{"formula": "bare m-ZrO2(-111) surface", "case": "ordered monolayer of the phosphonic acid C12H11O3P (R-PO(OH)2 → RPO3H* + H*, R = biphenyl-4-yl, H* on a surface anion), molecules packed at 4.51 per nm², 2 to a cell", "xc": "r²SCAN+rVV10 on rev-vdW-DF2 geometries", "remark": "not checked against measurements; a proton has passed between the heads, so the equation gives their average form", "energy change per molecule on reaction of the gas with the uncoated surface (negative if energy is released) [eV]": -3.36}
{"formula": "clean AlN(10-10) surface", "case": "ordered monolayer of the thiol C7H8S (R-SH → RS* + H*, R = benzyl, H* on a surface anion), molecules packed at 4.32 per nm², 2 to a cell", "xc": "BEEF-vdW on rev-vdW-DF2 geometries", "remark": "not checked against measurements", "energy change per molecule on reaction of the gas with the uncoated surface (negative if energy is released) [eV]": -3.00}
{"formula": "bare tetragonal SrTiO3(001), SrO-ended", "case": "ordered monolayer of the sulfonic acid C4H10O3S (R-SO3H → RSO3* + H*, R = butyl, H* on a surface anion), molecules packed at 4.95 per nm², 3 to a cell", "xc": "rev-vdW-DF2", "remark": "not checked against measurements", "energy change per molecule on reaction of the gas with the uncoated surface (negative if energy is released) [eV]": -2.69, "areal reaction energy ΔE/A (uncoated surface and gas as reference, ΔE < 0 favorable) [eV/nm²]": -13.3}
{"formula": "bare (111)-oriented silver surface", "case": "ordered monolayer of the carboxylic acid C7HF5O2 (R-COOH → RCOO* + ½ H2, R = pentafluorophenyl), molecules packed at 2.78 per nm², 1 to a cell", "xc": "rev-vdW-DF2", "remark": "not checked against measurements", "energy change per molecule on reaction of the gas with the uncoated surface (negative if energy is released) [eV]": -0.60, "areal reaction energy ΔE/A (uncoated surface and gas as reference, ΔE < 0 favorable) [eV/nm²]": -1.7, "WF of the uncoated surface [eV]": 4.77}
{"formula": "clean RuAl(110) surface", "case": "ordered monolayer of the phosphonic acid C10H6F17O3P (R-PO(OH)2 → RPO3H* + ½ H2, R = 1H,1H,2H,2H-perfluorodecyl), molecules packed at 3.19 per nm², 2 to a cell", "xc": "rev-vdW-DF2", "remark": "not checked against measurements; r2SCAN+rVV10's magnetism here may be an artefact", "energy change per molecule on reaction of the gas with the uncoated surface (negative if energy is released) [eV]": -2.55, "areal reaction energy ΔE/A (uncoated surface and gas as reference, ΔE < 0 favorable) [eV/nm²]": -8.1, "WF of the uncoated surface [eV]": 4.97}
{"formula": "clean MgO(100) surface", "case": "ordered monolayer of the amine C8H19N (R-NH2 → RNH2*, R = octyl), molecules packed at 3.79 per nm², 1 to a cell", "xc": "optB88-vdW on rev-vdW-DF2 geometries", "remark": "not checked against measurements", "energy change per molecule on reaction of the gas with the uncoated surface (negative if energy is released) [eV]": -1.52}
{"formula": "bare α-Al2O3(0001)", "case": "ordered monolayer of the thiol C18H38S (R-SH → RS* + H*, R = octadecyl, H* on a surface anion), 2.56 molecules per nm², 1 per cell", "xc": "rev-vdW-DF2", "remark": "not checked against measurements", "energy change per molecule on reaction of the gas with the uncoated surface (negative if energy is released) [eV]": -2.84, "areal reaction energy ΔE/A (uncoated surface and gas as reference, ΔE < 0 favorable) [eV/nm²]": -7.3}
{"formula": "uncoated wurtzite-phase ZnO (10-10)", "case": "ordered monolayer of the carboxylic acid C19H38O2 (R-COOH → RCOO* + H*, R = octadecyl, H* on a surface anion), molecules packed at 3.98 per nm², 2 to a cell", "xc": "BEEF-vdW on rev-vdW-DF2 geometries", "remark": "not checked against measurements", "energy change per molecule on reaction of the gas with the uncoated surface (negative if energy is released) [eV]": -3.09}
{"formula": "bare (110)-oriented tantalum surface", "case": "ordered monolayer of the alcohol C10H5F17O (R-OH → RO* + ½ H2, R = 1H,1H,2H,2H-perfluorodecyl), molecules packed at 2.61 per nm², 1 to a cell", "xc": "r²SCAN+rVV10 on rev-vdW-DF2 geometries", "remark": "not checked against measurements", "energy change per molecule on reaction of the gas with the uncoated surface (negative if energy is released) [eV]": -3.23, "WF of the uncoated surface [eV]": 5.02}
{"formula": "clean GaN(10-10) surface", "case": "ordered monolayer of the phosphonic acid C6H2F5O3P (R-PO(OH)2 → RPO3H* + H*, R = pentafluorophenyl, H* on a surface anion), molecules packed at 3.04 per nm², 1 to a cell", "xc": "optB88-vdW on rev-vdW-DF2 geometries", "remark": "not checked against measurements; protons moved, so the layer isn't quite the equation's product", "energy change per molecule on reaction of the gas with the uncoated surface (negative if energy is released) [eV]": -5.90}
{"formula": "pristine (110) surface of rutile SnO2", "case": "ordered monolayer of the phosphonic acid C12H24F3O3P (R-PO(OH)2 → RPO3H* + H*, R = 12,12,12-trifluorododecyl, H* on a surface anion), molecules packed at 4.66 per nm², 2 to a cell", "xc": "optB88-vdW on rev-vdW-DF2 geometries", "remark": "not checked against measurements; sensitive to the slab's thickness; not every molecule is bonded to the surface", "energy change per molecule on reaction of the gas with the uncoated surface (negative if energy is released) [eV]": -4.03}
{"formula": "bare (111)-oriented rhodium surface", "case": "ordered monolayer of C6H6O (R-OH → RO* + ½ H2, R = phenyl), molecules packed at 4.02 per nm², 2 to a cell", "xc": "optB88-vdW on rev-vdW-DF2 geometries", "remark": "not checked against measurements; a ring has leant over, and binds through its carbons", "energy change per molecule on reaction of the gas with the uncoated surface (negative if energy is released) [eV]": -1.22}